DFT results

compound  symmetry  functional  result
Nb1 S8 Se3  C2, no. 5  r²SCAN+D3(BJ)  mean distance from Se to its 2 nearest neighbours 2.316 Å; mean distance from Nb to its 2 nearest neighbours 2.403 Å
Cs4TeSeS4  Cm  r2SCAN  mean distance from Se to its 2 nearest neighbours 2.235 Å; mean distance from Te to its 2 nearest neighbours 2.409 Å
K2 Pb1 S1 Se1  P2_1/m, no. 11  r2SCAN  mean distance from Se to its 2 nearest neighbours 2.889 Å
ordered In0.5Al0.25Ga0.25Se  Cm, no. 8  HSE06  mean distance from Se to its 2 nearest neighbours 2.414 Å